{"formula": "Co2AlSi2", "sg": "P-3m1", "case": "-3% biaxial strain in the (0001) plane", "xc": "DFT-HSE06", "calculated band gap [eV]": 0.00}
{"formula": "Sr₄PBiO", "sg": "No. 107", "xc": "DFT-PBEsol", "elastic modulus C33 [GPa]": 77.69, "elastic modulus C44 [GPa]": 25.12, "Poisson's ratio (Hill)": 0.237, "longitudinal acoustic velocity (polycrystalline average) [km s⁻¹]": 4.049, "transverse sound velocity v_t of the polycrystalline aggregate [km s⁻¹]": 2.379, "Debye temperature derived from elastic moduli [K]": 256.5}
{"formula": "Al₆Ru₂Mo", "sg": "No. 69", "case": "(001) biaxial strain, ε = -0.5%", "xc": "DFT-r2SCAN", "cell parameter a [Å]": 4.462, "lattice parameter b [Å]": 8.414, "unit-cell parameter c [Å]": 13.54, "density [g/cm^3]": 6.010, "average distance from each atom to its closest neighbor [Å]": 2.577, "shortest bond length from Mo to its first coordination sphere [Å]": 2.606}
{"formula": "Tl₂SeCl₄Br₂", "sg": "No. 139", "case": "(001) biaxial strain, ε = +3%", "xc": "DFT-HSE06", "cell parameter a [Å]": 7.418, "unit-cell parameter c [Å]": 10.07, "density [g/cm^3]": 4.730, "average distance from each atom to its closest neighbor [Å]": 2.710, "shortest bond length from Se to its first coordination sphere [Å]": 2.398, "maximum first-shell bond length around selenium [Å]": 2.557}
{"formula": "AlGeTaO6", "sg": "P42nm", "case": "+2% uniaxial strain along [001]", "xc": "DFT-HSE06", "mean strain normal to the load axis [%]": -0.602}
{"formula": "CaBa₃S₄", "sg": "No. 123", "xc": "DFT-HSE06", "bulk modulus B_0 [GPa]": 46}
{"formula": "cobalt digermanide (CoGe₂)", "sg": "No. 140", "xc": "vdW-DF3-opt2", "calculated band gap [eV]": 0.00, "experiment": "CoGe2 (phase not stated): band gap 0 eV (metallic, no gap)"}
{"formula": "PbB2S4", "sg": "I422", "xc": "TASK", "remark": "doubtful", "CBM effective mass [m_e]": 0.80}